{"compound": "beta-Si3N4", "space_group": "P63/m", "system": "interstitial Ti, charge +2, spin 1, about S6 symmetry, nucleus: Ti with 6 N at 2.39 Å, part of the defect and with the most spin", "method": "DD-PBE0 on HSE06 geometries", "remark": "transition-metal guests' couplings missed their lab check; the orbital term is left out, and may be large", "anisotropic HFCC b(⁴⁷Ti) in A∥ = A_iso + 2b [MHz]": -0.30}
{"compound": "m-hafnia", "system": "interstitial Ti atom, charge -1, spin 1/2, about C1 symmetry, nucleus: Ti with 6 O at 2.05 to 2.64 Å and 3 Hf at 2.51 to 2.79 Å, part of the defect and with the most spin", "method": "r2SCAN on HSE06 geometries", "remark": "transition-metal guests' couplings missed their lab check; the orbital term is left out, and may be large; in a test radical the isotropic part was over 25% off the all-electron value", "anisotropic HFCC b(⁴⁷Ti) in A∥ = A_iso + 2b [MHz]": -9.90}
{"compound": "4H-SiC", "space_group": "P63mc", "system": "Ti on Si's site, 4H polytype, charge -1, spin 1/2, on the quasi-cubic site of Si, about C1 symmetry, nucleus: Ti with 4 C at 2.02 to 2.12 Å, part of the defect and with the most spin", "method": "r2SCAN on HSE06 geometries", "remark": "transition-metal guests' couplings missed their lab check; not fully relaxed; sensitive to the k-mesh; the orbital term is left out, and may be large; in a test radical the isotropic part was over 25% off the all-electron value", "anisotropic HFCC b(⁴⁷Ti) in A∥ = A_iso + 2b [MHz]": 10.6}
{"compound": "rutile titania", "space_group": "P4₂/mnm", "system": "O vacancy neighboring an Al atom occupying a Ti lattice site, charge 0, spin 1/2, about C1 symmetry, nucleus: Ti with 6 O at 1.99 to 2.08 Å, with the most spin", "method": "DD-PBE0 on HSE06 geometries", "remark": "hardly checked against measurements for such a metal; the orbital term is left out, and may be large", "anisotropic HFCC b(⁴⁷Ti) in A∥ = A_iso + 2b [MHz]": 11.1}
{"compound": "c-silicon", "system": "interstitial Ti atom, charge +1, spin 3/2, about Td symmetry, nucleus: Ti with 10 Si at 2.47 to 2.77 Å, part of the defect and with the most spin", "method": "r2SCAN on HSE06 geometries", "remark": "transition-metal guests' couplings missed their lab check; the orbital term is left out, and may be large; in a test radical the isotropic part was over 25% off the all-electron value", "anisotropic HFCC b(⁴⁷Ti) in A∥ = A_iso + 2b [MHz]": 0.00}